Simulation summary

Crystal & Space group & System & Functional & Remark & Result \\
\hline
rutile SnO2 & P42/mnm & Ni on Sn's site & HSE & less sure for a partly filled d or f shell; the host's gap may be too narrow; this method missed its lab check & transition level above valence band (0/-1) 1.26 eV; transition level below conduction band (0/-1) 1.60 eV; transition level above valence band (-1/-2) 2.00 eV; transition level below conduction band (-1/-2) 0.86 eV \\
3C-silicon carbide & F-43m & interstitial tungsten & r2SCAN with HSE06 band edges & a lower state may be missing; spin-orbit coupling matters here, and is left out; less sure for a partly filled d or f shell; an unsure finite-size correction & transition level above valence band (+4/+3) 0.40 eV; transition level below conduction band (+4/+3) 1.83 eV; transition level above valence band (+3/+2) 0.78 eV; transition level below conduction band (+3/+2) 1.45 eV \\
substitutional C on the Se site in a freestanding pentagonal PdSe2 monolayer & - & - & r2SCAN+rVV10 & such values missed their lab check & transition level above valence band (0/-1) 1.73 eV; transition level below conduction band (0/-1) -0.12 eV; transition level relative to the vacuum level (0/-1) -3.88 eV \\
gallium(III) arsenide & - & arsenic-on-gallium antisite, net spin 0 μB at charge +2 and 1 μB at charge +1 & HISS & this method missed its lab check & transition level above valence band (+2/+1) 0.68 eV; transition level below conduction band (+2/+1) 1.03 eV \\
alpha-silicon nitride & - & interstitial gold & HSE & a lower state may be missing; spin-orbit coupling matters here, and is left out; less sure for a partly filled d or f shell; a charge may not be stable; an unsure finite-size correction; the carriers may be the host's own; the host's gap may be too narrow; this method missed its lab check & transition level above valence band (-3/-5) 5.93 eV; transition level below conduction band (-3/-5) 0.20 eV \\
zinc-blende boron nitride & - & ruthenium substitutional on boron & DD-RSH-CAM & less sure for a partly filled d or f shell & transition level above valence band (+1/0) 3.72 eV; transition level below conduction band (+1/0) 2.82 eV; transition level above valence band (0/-1) 4.89 eV; transition level below conduction band (0/-1) 1.65 eV; transition level above valence band (-1/-2) 5.86 eV; transition level below conduction band (-1/-2) 0.68 eV \\
2H-WSe2 & P63/mmc & Sr on W's site & DD-RSH-CAM & not converged with the cell's size & transition level above valence band (0/-1) 0.26 eV; transition level below conduction band (0/-1) 1.25 eV; transition level above valence band (-1/-2) 1.06 eV; transition level below conduction band (-1/-2) 0.45 eV \\
monoclinic hafnia & - & carbon substitutional on hafnium & DD-RSH-CAM & - & transition level above valence band (+1/0) 1.59 eV; transition level below conduction band (+1/0) 5.20 eV; transition level above valence band (0/-2) 5.20 eV; transition level below conduction band (0/-2) 1.59 eV; transition level above valence band (-2/-4) 5.81 eV; transition level below conduction band (-2/-4) 0.97 eV \\